Calculated properties

r2SCAN+rVV10 predicts that the reaction La-O-H* + SiH3(NiPr2) → La-O-SiH3* + HNiPr2 (next cycle's ligand exchange; following O-H* + LaCp3 → O-La(C5H5)2* + CpH and then O-La(C5H5)2* + H2O → O-La(C5H5)(OH)* + CpH and then O-La(C5H5)(OH)* + H2O → O-La(OH)2* + CpH; the grafted La is bonded to two O and two OH of the surface) on α-cristobalite SiO2(101) with 4.9 single silanols per nm² (1.63 nm² cell) (remark: the reference surface relaxed to a lower form; the starting fragment isn't quite the equation's) has a highest occupied level of the slab (before the step, relative to vacuum) of -7.19 eV, a lowest unoccupied level of the slab (before the step, relative to vacuum) of -1.41 eV, a highest occupied level of the slab (after the step, with any gaseous product gone, relative to vacuum) of -7.40 eV and a lowest unoccupied level of the slab (after the step, with any gaseous product gone, relative to vacuum) of -1.62 eV.